Calculations on hexagonal Zr5AgSn3 (space group P63/mcm) with PET-MAD-S 1.6 (machine-learned potential) yield a bulk modulus of 99 GPa.